First-principles data

| formula | space group | system | method | remark | density of states within about 0.2 eV of the Fermi level [states/eV per atom] |
|---|---|---|---|---|---|
| titanium telluride (Ti2Te3) | C2/m | - | TM | - | 0.810 |
| Sc3BC3 | P4/mmm | (110) surface plane, 7.0 Å thin film | PBEsol | - | 0.224 |
| BaY4In5 | P4/mmm | (110) surface, 5.3 Å film | PBEsol | doubtful | 0.798 |
| Nb4AlB | P4/mcc | (101) surface, 7.7 Å film | WC | - | 0.796 |
| RuPt2Al4 intermetallic | R-3m | (10-11) surface plane, 10.8 Å thin film | PBEsol | - | 0.394 |
| InLi2SbSe4 | I-4m2 | (100) surface plane, 13.9 Å thin film | PBEsol | - | 0.079 |
| AuIn8 intermetallic | I4/mmm | (100) surface plane, 9.8 Å thin film | HISS | - | 0.306 |
| hafnium niobium carbide (HfNb2C3) | P-3m1 | (10-10) surface plane, 11.0 Å thin film | MS-PBEl | - | 0.257 |
| scandium aluminum germanide (ScAlGe) | - | slab model of the (100) surface, thickness ≈ 8 Å, indices referred to the ordered cell, Ga substituted for the outermost Al | LDA | - | 0.527 |
| VFeGa intermetallic | I4mm | (110) surface plane, 6.0 Å thin film | HSE06 | - | 0.623 |
| Z phase (CrNbN) | - | - | r2SCAN+rVV10 | - | 0.370 |
| TaNbSn intermetallic | I4mm | (100) surface plane, 7.0 Å thin film | r2SCAN+SOC | - | 0.904 |